Calculated properties

## Cu$_{3}$RhZr$_{4}$ [R$\bar{3}$m], gold incorporated on the rhodium sublattice, on 1 of 4 sublattice sites
PBEsol results
electronic density of states near the Fermi level (within about 0.4 eV): 0.917 states/eV per atom

## Ni$_{2}$PtSc$_{3}$ [P4/mmm]
PBEsol results
volume: 15.9 A^3/atom

## C$_{2}$Sc$_{3}$ [P$\bar{3}$m1], neutral vacancy on the carbon sublattice, 35-atom supercell, C-rich conditions
PET-OMat-S (machine-learned potential) results
energy of formation: 0.54 eV

## Ag7Cu [Cmmm]
r2SCAN results
electronic density of states near the Fermi level (within about 0.4 eV): 0.253 states/eV per atom

## S$_{4}$ScTa [P2/m], two-dimensional crystal, number of layers: 2
HSE06+D3 results
calculated energy band gap: 0.78 eV

## CrV$_{5}$W$_{4}$(101) slab [P4/mmm], 11.8-Å-thick slab
PBEsol results
work function φ: 4.00 eV

## Ag$_{2}$Cl$_{3}$Rb, (010)-oriented film, about 8 Å thick, orientation given in the ordered crystal's axes, with gold in place of the outermost silver
HISS results
ionization potential (IP): 6.17 eV

## indium phosphate [I4$_{1}$/amd], neutral vacancy on the phosphorus sublattice, 36-atom simulation cell, with respect to the elemental phases
MACE-MPA-0+D3(BJ) (machine-learned potential) results
energy of formation: 12.02 eV